Calculated properties

According to HISS, a Ga vacancy near the interface between Al2SiO5 and GaN(0001) (1.5 Å into the GaN from interface 2, the N face, (000-1), of GaN against Al2SiO5, at a site bonded to 4 N) (remark: one site in one model; a metastable level in HSE06; the defect moves or rebonds away from this site; the same calculation in HSE06 missed its lab check) has a trap energy ET − EV for the +2/-1 transition, with respect to the GaN valence band of 2.10 eV and a trap energy ET − EV for the +1/0 transition, with respect to the GaN valence band of 2.17 eV. According to DFT-HSE06, interstitial H in the near-interface region of the SiO2/GaN(1-100) system (0.1 Å into the amorphous SiO2 from interface 1, bonded to 1 N at charge +1, bonded to 1 N at charge -1) (remark: one site in one model; the H stays a proton, with its electrons on the stack's own atoms; its depth differs with its charge; this method missed its lab check) has a trap energy ET − EV for the +1/0 transition, with respect to the GaN valence band of 2.90 eV, a distance below the GaN CBM of the Fermi level at which charge states +1 and 0 have equal formation energy of 0.31 eV, a thermodynamic charge-state transition energy (+1/0) measured from the valence band top of amorphous SiO2 of 3.80 eV and an Ec − E(+1/0), amorphous SiO2 of 3.67 eV. According to DFT-HSE06, a nitrogen dangling bond with three Ga neighbours plus an added F atom, near the interface of Si3N4 grown on the polar faces of GaN (1.0 Å into the GaN from interface 2, the N face, (000-1), of GaN against Si3N4) (remark: one site in one model; a lower structure may be missing; the passivant doesn't stay bonded at the defect; the defect moves or rebonds away from this site; a nearby site is lower; a lower state of another sort isn't counted; its depth differs with its charge; this method missed its lab check) has a trap energy ET − EV for the 0/-1 transition, with respect to the GaN valence band of 1.01 eV.